Simulation summary

crystal; symmetry; measured; functional; result
IScTe; No. 59; -; r²SCAN+D4, averaged at 300 K; ⟨m_h*⟩ 0.42 m_e
Cd4Li14O9; No. 12; -; a calculation of effective masses (r²SCAN on HSE06's structure, without spin-orbit coupling); "⟨m_h*⟩ 0.39 m_e; DOS effective mass of electrons m_de 2.00 m_e; m*_e along the lightest axis 0.49 m_e; maximum directional electron effective mass 32.22 m_e; CB to CB+1 separation ΔE at the CBM k-point 1.74 eV; hole DOS mass 1.01 m_e"
HgO4Si2; No. 74; -; r²SCAN, averaged at 300 K; ⟨m_h*⟩ 1.77 m_e
CdN2Si; No. 122; -; a calculation of effective masses (r²SCAN on HSE06's structure, without spin-orbit coupling); "⟨m_h*⟩ 1.14 m_e; DOS effective mass of electrons m_de 0.32 m_e; m*_e along the lightest axis 0.33 m_e; maximum directional electron effective mass 0.33 m_e; CB to CB+1 separation ΔE at the CBM k-point 1.44 eV; hole DOS mass 2.78 m_e"
HgMnS2; No. 115; -; r²SCAN+rVV10, averaged at 300 K; ⟨m_h*⟩ 2.71 m_e
LiNaO6SnTe; No. 146; -; a calculation of effective masses (r²SCAN on HSE06's structure, without spin-orbit coupling); "⟨m_h*⟩ 4.75 m_e; DOS effective mass of electrons m_de 0.46 m_e; m*_e along the lightest axis 0.37 m_e; maximum directional electron effective mass 0.53 m_e; CB to CB+1 separation ΔE at the CBM k-point 5.00 eV; hole DOS mass 7.70 m_e"
rhombohedral CuI; R-3m; CuI (F-43m): hole mass = 1.4 m_e (from emission band temperature shift, exciton-electron collision emission); r²SCAN+D4, averaged at 300 K; ⟨m_h*⟩ 1.43 m_e
α-GeSe; Pnma; -; r²SCAN, averaged at 300 K; ⟨m_h*⟩ 0.38 m_e
K2Nb2O7Sr; No. 139; -; a calculation of effective masses (r²SCAN on HSE06's structure, without spin-orbit coupling); "⟨m_h*⟩ 3.96 m_e; DOS effective mass of electrons m_de 1.17 m_e; m*_e along the lightest axis 0.32 m_e; CB to CB+1 separation ΔE at the CBM k-point 0.08 eV; hole DOS mass 7.51 m_e; hole effective mass in the lightest direction 2.71 m_e"
B2CsNbO6; No. 31; -; r²SCAN, averaged at 300 K; ⟨m_h*⟩ 2.42 m_e
RuPSe; P21/c; -; r²SCAN, averaged at 300 K; ⟨m_h*⟩ 0.65 m_e
Pb4Al2O7; P-3m1; -; a calculation of effective masses (r²SCAN on HSE06's structure, without spin-orbit coupling); "⟨m_h*⟩ 1.16 m_e; DOS effective mass of electrons m_de 0.77 m_e; m*_e along the lightest axis 0.47 m_e; maximum directional electron effective mass 0.53 m_e; CB to CB+1 separation ΔE at the CBM k-point 1.75 eV; hole DOS mass 2.28 m_e"